formula & space group & case & theory & remark & surface energy [J/m2] \\
\hline
Ta-Mo compound Ta5Mo2 & C2/m, #12 & (001)-oriented surface, t_film = 7.2 Å & optB88-vdW & doubtful: it includes the strain energy of another functional's geometry & 3.1 \\
Ta2SnO6 (tantalum tin oxide) & C2/m, #12 & (010)-oriented surface, t_film = 3.8 Å & DFT (PBEsol) & - & 0.6 \\
ZrPd3 & I4/mmm & (100) surface, 5.9 Å film & SOGGA & - & 2.3 \\
MgNi6Ge6 (magnesium nickel germanide) & P6/mmm, #191 & (10-11)-oriented surface, t_film = 3.8 Å & HSE06 hybrid DFT & doubtful: it includes the strain energy of another functional's geometry & 1.3 \\
Zr2CoGa & P21/m & (110) surface, 9.1 Å film & PET-OMat-S (machine-learned potential) & - & 1.9 \\
Ir-Al compound IrAl3 & P42/mnm, #136 & (100)-oriented surface, t_film = 16.3 Å & DFT-LDA & doubtful: it includes the strain energy of another functional's geometry & 2.1 \\
Y-Fe-Sn compound Y6FeSn2 & P-62m, #189 & (10-10)-oriented surface, t_film = 13.9 Å & HSE06 hybrid DFT & doubtful: it includes the strain energy of another functional's geometry & 1.2 \\
MgHg3Te4 (magnesium mercury telluride) & R3m, #160 & (11-20)-oriented surface, t_film = 6.9 Å & DFT (PBEsol) & - & 0.2 \\
Rb2TeAt6(101) surface & I4/m, #87 & t_film = 20.2 Å & MS1 & doubtful: it includes the strain energy of another functional's geometry & 0.1 \\
Ti-Ru-Rh compound Ti2RuRh & Fm-3m, #225 & (110)-oriented surface, t_film = 4.3 Å & DFT (PBEsol) & - & 2.2 \\
Nb-W-Mo compound Nb2W2Mo3 & C2/m, #12 & (001)-oriented surface, t_film = 7.0 Å & HSE06 hybrid DFT & doubtful: it includes the strain energy of another functional's geometry & 3.7 \\
Ti2Al & Pnma & (010) surface, 9.0 Å film & EAM (force field) & - & 1.2 \\
BaZn2AlGe (barium zinc aluminum germanide) & I4mm, #107 & (100)-oriented surface, t_film = 11.1 Å & DFT-LDA & doubtful: it includes the strain energy of another functional's geometry & 1.1 \\
Li2CaBr4 (lithium calcium bromide) & C2/m, #12 & (110)-oriented surface, t_film = 12.1 Å & DFT (PBEsol) & - & 0.2 \\
HfSi2C3(100) surface & Imm2, #44 & t_film = 9.6 Å & DFT-LDA & doubtful: it includes the strain energy of another functional's geometry & 2.2 \\
Al4N2PAs & P3m1 & (11-20) surface, 8.8 Å film & DFT-LDA & doubtful: it includes the strain energy of another functional's geometry & 0.4 \\